{"formula": "cubic HfO2", "observed": "HfO2 (phase not stated): band gap = 5.68 eV (approximate value)", "xc": "GW (G0W0 from PBE)", "calculated energy gap [eV]": 5.21}
{"formula": "SrScCu10", "sg": "P6/mmm, No. 191", "case": "+3% strain along [0001], no Poisson relaxation", "xc": "DFT-PBE", "calculated energy gap [eV]": 0.00}